DFT results

Within GGA-PBEsol, the (11-20) surface of strontium subnitride (Sr<sub>2</sub>N) [No. 166] (9.5 Å thick film) is found to have a surface energy γ of 0.6 J/m2.